Q: What does r2SCAN+rVV10 give for triisobutylaluminium adsorbed on a full inhibitor layer of butanethiol (bound by BuSH → C4H9S* + ½ H2; 5.7 per nm²) on clean (0001) facet of Ru (1.57 nm² cell) (remark: not checked against measurements)?
A: The molecular adsorption energy (negative if bound) is -0.70 eV.

Task: estimate the ωB97M-V//r2SCAN+rVV10 result for HfCl4 adsorbed on a full inhibitor layer of phenylphosphonic acid (bound by PhPO3H2 + OH* → PC6H5O3* + H* + H2O; 3.3 per nm²) on OH-terminated amorphous HfO₂ (6.7 OH nm⁻²) (1.19 nm² cell) (remark: not checked against measurements; includes a rearrangement of the surface; it binds more strongly between the inhibitors; one patch of a glass that a learned potential made).
Answer: molecular adsorption energy (negative if bound) -1.39 eV

Q: What does rev-vdW-DF2//r2SCAN+rVV10 give for H2 adsorbed on Si(100)-(2×1), with one H on each dimer atom, carrying the product of Si-H* + Ru(EtCp)(dmpd) → Si-Ru(EtCp)* + Hdmpd (1.18 nm² cell) (remark: not checked against measurements; the reference surface relaxed to a lower form)?
A: The molecular adsorption energy (negative if bound) is -0.27 eV.

Task: estimate the rev-vdW-DF2//r2SCAN+rVV10 result for bis(acetylacetonato)dicarbonylruthenium adsorbed on a full inhibitor layer of acetic acid (bound by AcOH + OH* → C2H3O2* + H2O; 0.7 per nm²) on methylated a-SiO₂ (SiOCH model) with 2.8 Si-CH₃ and 1.4 OH per nm² (1.45 nm² cell) (remark: not checked against measurements; crowded by its periodic images; one patch of a glass that a learned potential made; the slab may have a lower form).
Answer: molecular adsorption energy (negative if bound) -0.88 eV

Task: estimate the ωB97M-V//r2SCAN+rVV10 result for H2 adsorbed on a-Al₂O₃ (7.2 OH/nm²) bearing O-MoO₂Br* from O-H* + MoO₂Br₂ → O-MoO₂Br* + HBr (1.11 nm² cell) (remark: not checked against measurements; one patch of a glass that a learned potential made; the slab has a lower form).
Answer: molecular adsorption energy (negative if bound) -0.13 eV

Q: What does r2SCAN+rVV10 give for bis(ethylcyclopentadienyl)ruthenium adsorbed on a full inhibitor layer of (dimethylamino)dimethyl(octyl)silane (bound by SiMe2(nOct)(NMe2) → SiC12H28N* + ½ H2; 1.3 per nm²), less one molecule per cell, on clean (111) facet of Cu (1.48 nm² cell) (remark: not checked against measurements)?
A: The molecular adsorption energy (negative if bound) is -1.37 eV.

Task: estimate the optB88-vdW//r2SCAN+rVV10 result for tricarbonyl(trimethylenemethane)ruthenium adsorbed on a full inhibitor layer of 3-hexyne (bound by hexyne + H* → C6H11*; 3.1 per nm²) on TiN(111) + 1 ML O (next-layer N sites) + 1/3 ML H (on O) (1.62 nm² cell) (remark: not checked against measurements).
Answer: molecular adsorption energy (negative if bound) -0.54 eV

Task: estimate the rev-vdW-DF2//r2SCAN+rVV10 result for HfCl4 adsorbed on a full inhibitor layer of 1,2-ethanedithiol (bound by ethanedithiol → C2H5S2* + ½ H2; 3.4 per nm²), less one molecule per cell, on bare W(110) (1.48 nm² cell) (remark: not checked against measurements).
Answer: molecular adsorption energy (negative if bound) -2.33 eV

Q: What does rev-vdW-DF2//r2SCAN+rVV10 give for bis(ethylbenzene)molybdenum adsorbed on β-Si₃N₄(0001) with 6.0 OH/nm² and 6.0 NH/nm² (1.50 nm² cell) (remark: not checked against measurements; the slab has a lower form)?
A: The molecular adsorption energy (negative if bound) is -0.80 eV.

Task: estimate the HSE06-D3(BJ)//r2SCAN+rVV10 result for Si3H8 adsorbed on bare Si₀.₅Ge₀.₅(100) slab whose surface dimers are buckled with p(2×2) periodicity (1.22 nm² cell) (remark: not checked against measurements; one random arrangement of the alloy).
Answer: molecular adsorption energy (negative if bound) -1.02 eV

Task: estimate the RPBE//r2SCAN+rVV10 result for bis(ethylcyclopentadienyl)ruthenium adsorbed on bare Ir(111) (1.02 nm² cell) (remark: not checked against measurements; crowded by its periodic images; the adsorbed molecule has a nearly broken bond).
Answer: molecular adsorption energy (negative if bound) 0.59 eV

Task: estimate the r2SCAN+rVV10 result for (1-ethyl-1,4-cyclohexadiene)(ethylbenzene)ruthenium adsorbed on amorphous MoO₃ with 4.1 OH/nm² (model of the native oxide on Mo) (1.46 nm² cell) (remark: not checked against measurements; one patch of a glass that a learned potential made).
Answer: molecular adsorption energy (negative if bound) -2.33 eV